Calculated properties

MgCd₂Se₃ (space group P3m1, no. 156) by GGA-PBEsol (remark: doubtful) => ⟨ε∞⟩ 6.665, directionally averaged long-wavelength refractive index 2.582
ordered Cd₀.₂₅Zn₀.₇₅S₀.₇₅Se₀.₂₅ (space group P3m1, no. 156) by GGA-PBEsol (remark: doubtful) => ⟨ε∞⟩ 6.692, directionally averaged long-wavelength refractive index 2.587
rock-salt sodium fluoride (space group Fm3̄m, no. 225) by GGA-PBEsol => ⟨ε∞⟩ 1.883, directionally averaged long-wavelength refractive index 1.372, optical birefringence (extraordinary minus ordinary) 0.000; vs measured: electronic permittivity 1.74 (NaCl structure, square of refractive index), refractive index 1.319 (at 1480 nm)
NaAlSe₂ (space group I4̄2d, no. 122), constrained to the AgAlSe₂ lattice by GGA-PBEsol => ⟨ε∞⟩ 4.734, directionally averaged long-wavelength refractive index 2.176, optical birefringence (extraordinary minus ordinary) 0.100
CuAlSiO₄ (space group I4̄, no. 82) by GGA-PBEsol (remark: doubtful) => ⟨ε∞⟩ 3.334, directionally averaged long-wavelength refractive index 1.826
RbMgSb (space group P4/nmm, no. 129) by GGA-PBEsol (remark: doubtful) => ⟨ε∞⟩ 7.840, directionally averaged long-wavelength refractive index 2.800
Na4HgP2 (space group R-3m) by GGA-PBEsol (remark: doubtful) => ⟨ε∞⟩ 6.082, directionally averaged long-wavelength refractive index 2.466
Ba2AgCuTe2F2 (space group P-4m2) by HLE16 => ⟨ε∞⟩ 4.868, directionally averaged long-wavelength refractive index 2.206
BeTiIrAl (space group F4̄3m, no. 216) by GGA-PBEsol (remark: doubtful) => ⟨ε∞⟩ 24.11, directionally averaged long-wavelength refractive index 4.910
SiO₂ (silicon(IV) oxide) (space group I4₁/amd, no. 141), +1% uniaxial deformation along [100] by r²SCAN+D3(BJ) => ⟨ε∞⟩ 1.819, directionally averaged long-wavelength refractive index 1.349; vs measured: unstrained SiO2 (amorphous): electronic permittivity 2.1; unstrained SiO2 (α-cristobalite): refractive index 1.484 (single value)
ordered In₀.₅Sc₀.₅BN₂ (space group P3m1, no. 156) by GGA-PBEsol (remark: doubtful) => ⟨ε∞⟩ 7.441, directionally averaged long-wavelength refractive index 2.728
ordered Mg₀.₅Hg₀.₂₅Zn₀.₂₅Se₀.₂₅Te₀.₇₅ (space group Pmm2, no. 25) by GGA-PBEsol (remark: doubtful) => ⟨ε∞⟩ 8.084, directionally averaged long-wavelength refractive index 2.843
ordered Ga₀.₅Al₀.₅P (space group P3m1, no. 156), biaxially strained by +2% in the (0001) plane by GGA-PBEsol (remark: doubtful) => ⟨ε∞⟩ 9.607, directionally averaged long-wavelength refractive index 3.100
Sc₂Ge₂O₅ (space group P3̄m1, no. 164) by SG4 (remark: doubtful) => ⟨ε∞⟩ 8.160, directionally averaged long-wavelength refractive index 2.857
Au₂CdSiS₂Se₂ (space group C2, no. 5) by GGA-PBEsol (remark: doubtful) => ⟨ε∞⟩ 9.435, directionally averaged long-wavelength refractive index 3.072
cubic perovskite barium zirconium oxide by LDA => ⟨ε∞⟩ 4.922, directionally averaged long-wavelength refractive index 2.219, optical birefringence (extraordinary minus ordinary) 0.000; vs measured: electronic permittivity 4